First-principles data

formula & functional & remark & Zn height above the topmost atoms of the clean surface [angstrom] & Zn displacement from the ideal lattice site [angstrom] & shortest Zn–Ti distance [angstrom] & Bader charge on Zn [e] & maximum host-atom displacement [angstrom] \\
\hline
Zn substituting for one Ti atom at a depth of 4.5 Å in Ti(0001) & rev-vdW-DF2 & magnetic, but relaxed without spin & -4.51 & 0.02 & 2.82 & -1.17 & 0.07 \\